DFT results

When Sr2ZnN2 (I4/mmm, No. 139) is calculated with WC (remark: doubtful: it includes the strain energy of another functional's geometry), the E_f is -0.63 eV per atom.